First-principles data

orthorhombic palladium monosilicide (space group Pnma), Si vacancy defect (Vac_{Si}) by r2SCAN -> ΔV_rel, 96-site supercell -5.8 Å³
a-HfO2, reaction Hf-O + HF → Hf-F + H-O of one molecule with one Hf-O bond, for one 2.17 Å bond chosen as representative, with 7 O around the Hf under attack and 4 Hf around the leaving O, at 101°, 106° and 130° to the bond by r2SCAN+rVV10 (remark: a learned potential made the glass; other bonds change too; the molecule splits at another bond first; the attacked bond doesn't fully break) -> ZPE correction to the reaction energy (from the gas-phase molecule and pristine glass) 0.13 eV
the gas-phase reaction In(SiMe3)Cl2 → InCl2 + SiMe3 by a collision-limit estimate on CCSD(T)//PBE0-D3(BJ) (remark: not checked against measurements) -> log10 of the upper limit to the high-pressure-limit rate constant (s⁻¹) at 200 °C -12.3, log10 of the upper limit to the high-pressure-limit rate constant (s⁻¹) at 300 °C -7.0, log10 of the upper limit to the high-pressure-limit rate constant (s⁻¹) at 400 °C -3.2
the reaction Rh(C2H4)2(acac)* + O* → Rh(CH3C(O)CHC(CH2)O)(C2H4)2* + OH* on Rh(211), acac: acetylacetonate by r2SCAN+rVV10//rev-vdW-DF2 (remark: the same calculation in rev-vdW-DF2 missed its lab check; the slab's lower magnetic state isn't used) -> activation barrier from reactants adsorbed at infinite separation 0.92 eV
SiMe3Cl adsorbed on TiN(111), with a full layer of NH in the places of the next N, undissociated, 1.08 molecules/nm² by rev-vdW-DF2 (remark: not checked against measurements; an idealized termination) -> adsorption energy (negative if bound) -0.42 eV
(001)-oriented anatase TiO2/HfO2 superlattice, P21/m phase, stress-free 2/2 cation-layer sequence, a ≤ b along the ideal anatase cell axes by PBEsol (remark: the same calculation in r2SCAN+rVV10 missed its lab check) -> wavenumber of the soft transverse optical phonon polarised along a 45 1/cm, soft phonon frequency for polarization along b 149 1/cm, soft phonon frequency for polarization along c 293 1/cm, relative contribution of the soft mode to the lattice dielectric constant along a 0.29, fraction of the b-axis ionic permittivity due to the soft mode 0.11, fraction of the c-axis ionic permittivity due to the soft mode 0.11
the gas-phase ion-pair formation e⁻ + 1,3-C4H6 → CH2CHCCH2⁺ + H⁻ + e⁻, parent molecule: 1,3-butadiene by r2SCAN-D4//ωB97X-D3(BJ) (remark: not checked against measurements) -> thermodynamic energy threshold E_thr at 0 K 10.92 eV
Mo (110), bare, MoCl5 adsorbed on a full inhibitor layer of 1-hexyne (bound by BuCCH → C6H9* + ½ H2; 5.9 per nm²), less one molecule per cell,, cell footprint 1.54 nm² by r2SCAN+rVV10 (remark: it binds more strongly between the inhibitors; the adsorbed precursor is ionized, so this holds only at about one per cell) -> shortest distance from the molecule's Cl to an inhibitor's H 2.61 Å, vertical position of the precursor's Mo atom relative to the topmost non-hydrogen atom of the unperturbed layer, positive above 1.0 Å, Bader charge of the adsorbate -0.67 e
cubic boron monoarsenide, interstitial P atom (P_{i}) by r2SCAN with HSE06 band edges (remark: a lower state may be missing; a charge may not be stable) -> charge-state transition level (0/+) referenced to the VBM 0.63 eV, donor ionization energy (0/+) 1.20 eV
one strontium atom on free-standing monolayer 1H-MoS2 with a vacancy of one molybdenum and all its six sulfur neighbours, at its final position after adsorption by r2SCAN+rVV10 -> QB(Sr) 1.51 e, local magnetic moment on the Sr atom from Hirshfeld partitioning 0.04 μB, total spin magnetic moment 4 μB, shortest Sr–S interatomic distance 3.17 Å, shortest Sr–Mo interatomic distance 3.61 Å
Ne + Ni system (two neutral atoms in free space), spin-polarized (unrestricted), lowest state found by scalar-relativistic Hartree-Fock (remark: unlike r2SCAN's) -> N↑ − N↓ at 1.3 Å separation 2, N↑ − N↓ at 1.4 Å separation 2, N↑ − N↓ at 1.5 Å separation 2
the reaction Al(acac)(CH3)2* → Al(CH3)2* + acac* on Ru(0001), acac: acetylacetonate by RPBE//rev-vdW-DF2 (remark: a pose with a barely broken bond is lower; only an estimate, as no saddle converged; further bonds break past the saddle; the reactant is unbound in this method, so this means little) -> activation barrier relative to the adsorbed reactant 0.94 eV
surface reaction Al(CH3CH(CH2)CH3)2(ads) + IrCl(CO)3(ads) → Al(CH3CH(CH2)CH3)2Cl(ads) + Ir(CO)3(ads) on Al/Ir-terminated IrAl(110) by harmonic transition-state theory on optB88-vdW//rev-vdW-DF2 (remark: the same calculation in rev-vdW-DF2 missed its lab check on barriers; an adsorbate has partly split; only an estimate, as no saddle converged) -> log10(k_rev/s⁻¹) at 300 °C, per site at unit coverages 6.2
an isolated pair of neutral Mg and Ga atoms, lowest electronic state found, positive if the Ga end is positive by scalar-relativistic r2SCAN -> μ at 0.2 Å separation -0.12 D, μ at 0.25 Å separation -4.74 D, μ at 0.3 Å separation -4.04 D, μ at 0.35 Å separation -2.14 D, μ at 0.4 Å separation 0.16 D, μ at 0.45 Å separation 0.60 D
amorphous indium zinc oxide with an atomic In:Zn ratio of 1:1, O atom (bonded to 2 In and 1 Zn; to 3 In and 1 Zn without the defect; 3.77 Å from the defect) at interstitial H (charge -1; as H on metal; nearest metals Zn at 1.6 Å, Zn at 1.8 Å, In at 2.6 Å, In at 2.8 Å and Zn at 3.2 Å) by r2SCAN (remark: not checked against measurements; a learned potential made the glass; usually not the lowest form at this charge; includes a lasting rearrangement of the glass; without the cell's charged background, about 0.2 eV higher per unit of positive charge; with the core hole its sign may differ) -> initial-state O 1s core-level shift (CLS) from the mean O binding energy in the defect-free film -0.31 eV, O 1s binding energy shift in the initial-state approximation, relative to the same atom without the defect -0.17 eV
gas-phase reaction ZrCl3(NEt2) → ZrCl3 + NEt2 by PBE0-D3(BJ) -> length of the Zr-N bond to the dissociating ligand before dissociation 1.967 Å, summed Wiberg-Mayer bond order to the departing ligand 1.15, compliance-based force constant of the bond that breaks 366 N/m, atoms-in-molecules (AIM) charge on the leaving ligand in the reactant -0.42 e, De (frozen fragment geometries) 416 kJ mol⁻¹